Calculated properties

formula & symmetry & case & method & remark & result \\
\hline
thermal ABC-type ALD of WSi2 (A = W(C6H6)2, B = SiCl4, C = H2) on Si-terminated tetragonal WSi2(112) & - & doses: 10 Pa for 2 s then 100 Pa for 10 s then 100 Pa for 10 s, with 5 s purges & a mean-field microkinetic model on r2SCAN+rVV10//rev-vdW-DF2 (worse than guessing on published processes) & this model missed its lab check; the model has no sink for the precursor's carbon, so any that stays limits growth; some by-products' volatility is assumed; no growth of WSi2; that may be false, as this functional puts deposition too far uphill; not yet steady & net Si growth per cycle (400 °C) 0.018 atoms/nm²; net W growth per cycle (400 °C) 0.0095 atoms/nm² \\
dehydrated a-SiO2 (strained, exposed Si sites, 1.4 free OH nm⁻²) & - & C atom (in CH3AlCl; bonded to 3 H and Al) of reacted AlMe2Cl (split into CH3AlCl (on O) and CH3 (on Si)), adsorbate coverage of 0.69 per nm² & PBEsol ΔSCF on r2SCAN+rVV10 geometries & not checked against measurements; one small patch, and a learned potential made the glass; the surface is metastable, as it has a lower form; other products may be lower & core-level C 1s binding-energy shift (relative to C bonded to 3 H and Al in gaseous AlMe2Cl) 0.09 eV \\
Bi2Zr & Pnnm, no. 58 & r2SCAN cell and atomic positions, with b > a > c & HSE06 hybrid DFT & without dispersion, so weakly bound layers or chains may lie too far apart & ballistic conductance per area (across the (001) plane) 0.0863 ×10¹⁵ S/m²; ballistic conductance per area (across the (100) plane) 0.0633 ×10¹⁵ S/m²; ballistic conductance per area (across the (010) plane) 0.101 ×10¹⁵ S/m²; ballistic conductance per area (across the (110) plane) 0.0757 ×10¹⁵ S/m²; ballistic conductance per area (across the (101) plane) 0.0842 ×10¹⁵ S/m²; ballistic conductance per area (across the (011) plane) 0.0882 ×10¹⁵ S/m² \\
gas-phase reaction CH4 → CH3 + H & - & - & a collision-limit estimate on PBE0-D3(BJ) with Lindemann falloff & not checked against measurements & log10 of an upper bound on the rate constant in s⁻¹ (300 °C, in 100 Pa of N2) -25.8 \\
Si(100)-(2×1), with one H on each dimer atom & - & etch step (*Si)2(*SiH)SiH + Cl2(g) → (*Si)2SiHCl + *SiHCl (Cl2 breaking the Si-Si dimer bond), 1.18 nm² cell & r2SCAN+rVV10 & this method missed its lab check on barriers; a lower path may exist & activation barrier (from the adsorbed state) 0.29 eV; transition-state energy (relative to the separated reactants) 0.09 eV; reverse barrier 3.58 eV; overall barrier (largest rise from any state to a later one) 0.29 eV \\
gas-phase reaction SnCl3(OH) → SnCl2(OH) + Cl & - & - & a collision-limit estimate on CCSD(T)//PBE0-D3(BJ) & not checked against measurements & log10 of an upper bound on the high-pressure rate constant in s⁻¹ (200 °C) -21.8; log10 of an upper bound on the high-pressure rate constant in s⁻¹ (300 °C) -15.0; log10 of an upper bound on the high-pressure rate constant in s⁻¹ (400 °C) -10.2 \\
formation of the CF3⁺/Cl⁻ ion pair in electron collisions with free CF3Cl molecules & - & - & B2GP-PLYP-D3(BJ)//ωB97X-D3(BJ) & not checked against measurements & thermochemical threshold energy at 0 K 9.11 eV \\
an intermediate of the gas-phase ligand exchange WCl6 + AlI3 → WCl5I + AlClI2 & - & singlet, with both the old and the new bonds, off the path & ωB97X-D3(BJ) & - & entropy at 298 K and 1 bar relative to the separated reactants -164.9 J/(mol K); total Hirshfeld charge on the first reactant's atoms 0.02 e \\
Al7InN8 & Cm, no. 8 & La(Al), atomically ordered alloy, substitution at the 2a Wyckoff site, 4 neighbouring N atoms, average site–N distance 1.91 Å & DD-RSH-CAM & a charge may not be stable & zero phonon line (electron capture at charge +1) 4.30 eV; relaxation energy (electron capture at charge +1) 0.75 eV; mean phonon energy (electron capture at charge +1) 66 meV; lower bound on the Huang Rhys factor (electron capture at charge +1) 11.3; classical barrier to nonradiative capture (electron capture at charge +1) 4.20 eV; emission peak if radiative (electron capture at charge +1) 3.55 eV \\
Mo/N-terminated β-Mo2N(001) with adsorbed HCO & - & - & RPBE//rev-vdW-DF2 & the same calculation in rev-vdW-DF2 missed its lab check & formation energy (against CH4(g), H2O(g) and H2(g)) 1.28 eV \\
amorphous oxide of In and Ga in the atomic ratio 1:5 & - & O atom (neighbours Ga at 1.87 Å (which has 4 O), Ga at 1.90 Å (5 O), Ga at 1.93 Å (4 O); 2.35 Å from the defect) at interstitial H (charge -1; as H on metal; nearest metals Ga at 1.7 Å, Ga at 1.8 Å, Ga at 2.3 Å, Ga at 2.8 Å and In at 3.3 Å) & r2SCAN meta-GGA & such values missed their lab check; a learned potential made the glass; usually not the lowest form at this charge & quadrupole coupling C_Q of ¹⁷O 5.36 MHz; field-gradient asymmetry η 0.50 \\
clean Cu(111) & - & reaction TaCl5 → TaCl4* + Cl*, 10 Pa gas pressure, 0.88 nm² cell & transition-state theory on r2SCAN+rVV10 & this method missed its lab check on sticking probabilities; the product can fall back, so it assumes a further step that takes 1 s & log10 of the net rate per site in s⁻¹, ignoring competing reactions (150 °C) 4.1; log10 of the net rate per site in s⁻¹, ignoring competing reactions (250 °C) 3.8; log10 of the net rate per site in s⁻¹, ignoring competing reactions (350 °C) 2.8; log10 of the net rate per site in s⁻¹, ignoring competing reactions (450 °C) 0.8 \\
bare RuAl(110) & - & surface Ru atom (bonded to 6 Al and 4 Ru, and to C and Si of the adsorbate; 0.3 Å above the adsorbate-free surface's top heavy atom) beside reacted SiMe3(NHSiMe3) (split into C5H16NSi2 (on Ru) and CH3 (on Ru)), coverage 1.00 per nm² & r2SCAN on r2SCAN+rVV10 geometries & other products may be lower & Bader charge of Ru (ground state) -1.46 e; Bader charge of Ru (with the core hole, counting its charge) -1.40 e \\
the (11-22)[1-100] symmetric tilt grain boundary in hcp Ti & - & - & r2SCAN meta-GGA & this method missed its lab check; r2SCAN puts another bulk phase lower; may depend on the cell's size; the boundary is a wide layer; sensitive to the k-points & grain boundary energy 0.128 J/m²; excess volume per area 0.06 Å \\
NiSi2 & Fm-3m, no. 225 & unsupported (111) film with a thickness of 0.62 nm, made, 6-atomic-layer slab, both surfaces Si-terminated, unrelaxed spacing of 0.78 Å to the subsurface Ni layer, ordered O adlayer (8 atoms/nm²) on the top surface, T = 300 K, transport along [1-21] & RPBE on rescaled r2SCAN geometries & not checked against measurements & ballistic conductance per width (Fermi level shifted by -0.2 eV) 2.44 G₀/nm; ballistic conductance per width (Fermi level shifted by -0.1 eV) 2.58 G₀/nm; ballistic conductance per width (Fermi level shifted by +0.1 eV) 3.87 G₀/nm; ballistic conductance per width (Fermi level shifted by +0.2 eV) 4.20 G₀/nm \\
amorphous carbon-doped silicon oxide (SiCOH) with a methyl/Si molar ratio of unity (represented by Si22C22O33H66) & - & reaction Si-O + NH3 → Si-NH2 + H-O of one molecule with one Si-O bond, attack on Si bonded to 3 O and 1 C, cleaving one typical 1.63 Å bond to O that bridges 2 Si at 148° & r2SCAN on r2SCAN+rVV10 geometries & not checked against measurements; the glass is a bond-switching model & energy of the molecule beside the bond before it reacts (relative to the free gas and the empty glass) 0.15 eV \\
2H-WS2 & P63/mmc, no. 194 & Mn(W) & DD-RSH-CAM & less sure for a partly filled d or f shell; a charge may not be stable; this method missed its lab check & transition level above valence band (-1/-2) 1.50 eV; transition level below conduction band (-1/-2) 0.11 eV \\
Sc-substituted wurtzite AlN (16.7% cation-site substitution) & - & unstressed, disorder represented by a single Al40Sc8N48 quasirandom cell & r2SCAN+rVV10 & - & density 3.338 g/cm³; effective polar phonon frequency (perpendicular to c) 644 cm-1; effective polar phonon frequency (along c) 553 cm-1 \\
the 180° domain wall on (010) in polar orthorhombic (Pca21) Hf0.875Zr0.125O2 & - & with the tetragonal pattern kept and the polar layers in register, one random arrangement of 216 sites & LDA on r2SCAN+rVV10 geometries & not checked against measurements & wall energy 431 mJ/m²; mean barrier for the wall to move one step, held flat (with oxygen staying in its cation tetrahedron) 52 mJ/m² \\
Ge(100)-(2×1), with one H on each dimer atom & - & reaction Ge-H* + SiH3Me → Ge-SiH2Me* + H2 (SiH3Me = methylsilane), 1.28 nm² cell, gas at 10 Pa & transition-state theory on optB88-vdW//r2SCAN+rVV10 & r2SCAN+rVV10 missed its lab check on sticking probabilities; other bonds change too & Arrhenius activation energy of the reaction from the adsorbed state (250 °C) 1.47 eV; log10 of the rate constant of the reaction from the adsorbed state in s⁻¹ (250 °C) -2.5; log10 of the reverse rate constant in s⁻¹ (250 °C) -6.5; log10 of the reaction probability per collision (250 °C) -15.4 \\
OH-terminated amorphous HfO2 (6.7 OH nm⁻²) & - & reaction HfCl4 → HfCl3* + Cl* at a full inhibitor layer of ethanol (bound by EtOH + OH* → C2H5O* + H2O; 5.9 per nm²), less one molecule per cell,, 10 Pa gas pressure, 1.19 nm² cell & transition-state theory on HSE06-D3(BJ)//r2SCAN+rVV10 & not checked against measurements; one patch of a glass that a learned potential made; the product can fall back, so it assumes a further step that takes 1 s; the top may be a constrained point on the way into the layer; with estimated vibrations & log10 of the net rate per site in s⁻¹, ignoring competing reactions (150 °C) -0.4; log10 of the net rate per site in s⁻¹, ignoring competing reactions (250 °C) -2.9; log10 of the net rate per site in s⁻¹, ignoring competing reactions (350 °C) -4.6 \\
sapphire (Al2O3) & - & Au(Al), defect charge of +2 & HSE06 hybrid DFT & - & on-site force constant of Au (softest direction) 55.4 eV/Å²; on-site force constant of Au (intermediate direction) 60.0 eV/Å²; on-site force constant of Au (stiffest direction) 60.0 eV/Å² \\
substitutional In at the Mo site 2.4 Å below the Si-terminated Mo3Si(110) surface & - & - & rev-vdW-DF2 & - & height of In above the clean surface's top atoms -2.30 Å; displacement of In from the lattice site 0.09 Å; distance from In to the nearest Si 2.58 Å; distance from In to the nearest Mo 2.63 Å; Bader charge of In 0.17 e; largest displacement of a host atom 0.26 Å \\
zinc blende GaN with Zn on 6.25% of the cation sites and Mo on 2.08% of the cation sites & - & stress-free, one quasi-random Ga44Zn3MoN48 cell & DFT (PBEsol) & not checked against measurements & energy relative to the wurtzite phase 1.0 meV per formula unit \\
isolated neutral Mg–Bi atom pair & - & state: lowest found, energy reference: free atoms & scalar-relativistic PBE0 & not checked against measurements & interaction energy (0.6 Å apart) 849.9 eV; interaction energy (0.7 Å apart) 514.3 eV; interaction energy (0.8 Å apart) 325.0 eV; interaction energy (0.9 Å apart) 206.3 eV \\
atomic N adsorbed on bare Ir(111) & - & coverage 0.98 per nm² & r2SCAN+rVV10 & - & deformation energy of the surface 0.30 eV; interaction energy of the deformed adsorbate and surface -5.37 eV; nonlocal dispersion term of the adsorption energy -0.13 eV; zero-point energy change on adsorption 0.09 eV; highest harmonic wavenumber of the adsorbate 551 cm-1 \\
gas-phase reaction SnCl3(OiPr) → SnCl3(OH) + propene & - & - & CCSD(T)//PBE0-D3(BJ) & not checked against measurements & reaction enthalpy at 298 K 64.8 kJ/mol \\
gas-phase ion-pair formation e⁻ + TiCl3(acac) → TiCl3⁻ + acac⁺ (rearranged) + e⁻ & - & acac: acetylacetonato & r2SCAN-D4//ωB97X-D3(BJ) & not checked against measurements & thermochemical threshold energy at 0 K 10.66 eV \\
substitutional P on the Se site in freestanding 1T-PtSe2 monolayer & - & - & HSE06 hybrid DFT & - & most stable charge with Fermi level in mid gap 0.00 e; highest stable charge 1 e; lowest stable charge -1 e \\
amorphous In-Zn oxide (In:Zn = 5:1) & - & O atom (neighbours In at 2.09 Å (which has 4 O), In at 2.13 Å (4 O), In at 2.26 Å (6 O), In at 2.34 Å (6 O); 2.61 Å from the defect) at an O vacancy (charge +2; the missing O was bonded to 3 In and 1 Zn; nearest metals Zn at 2.5 Å, In at 2.6 Å, In at 2.7 Å, In at 2.7 Å and In at 3.0 Å) & LAK ΔSCF on r2SCAN geometries & not checked against measurements; a learned potential made the glass; without the cell's charged background, about 0.2 eV higher per unit of positive charge & core-level O 1s binding-energy shift (relative to its element's mean in the defect-free film) 0.82 eV \\
W interstitial in a-Ru70Ta30 & - & initially placed in the largest voids and relaxed, averaged over sites & r2SCAN meta-GGA & not checked against measurements; a learned potential made the glass; some hops end in hardly any well & solution energy at the easiest hop's saddle (against bulk W) 2.34 eV \\
isolated neutral Cr–I atom pair & - & lowest state found, head-on (180° c.m. scattering), c.m. energies & scalar-relativistic MP2 & not checked against measurements & distance of closest approach (at 1000 eV) 0.617 Å \\